Computed values

Q: What does PBE (216 sites) give for NV⁻ in diamond with cap Si at (+2, +2, 0)% strain?
A: The D is 1825 MHz, the rhombic zero-field splitting is 274 MHz, the isotropic ¹³C hyperfine coupling constant A_iso at C1 is 111 MHz and the b(¹³C) at C1 is 30.3 MHz.

Task: estimate the PBE (216 sites) result for NV⁻ in 3C-SiC with back C at (−1.3, −2, 0)% strain.
Answer: D 1128 MHz, rhombic zero-field splitting 216 MHz, isotropic ¹³C hyperfine coupling constant A_iso at C1 55.7 MHz and b(¹³C) at C1 28.4 MHz

Task: estimate the PBE spin-spin tensor result for the neutral OV center in 3C-SiC with Ge at the cap site and C at the back site under (−0.1, −1.5, +2)% strain.
Answer: D 2180 MHz and rhombic zero-field splitting 476 MHz